When the point defect P_O (next to 2 Ru and 1 W) in RuWO5 (Amm2) (1 in 20) is calculated with r²SCAN, the density of states N(E) averaged over approximately E_F ± 0.4 eV is 0.229 states/eV per atom.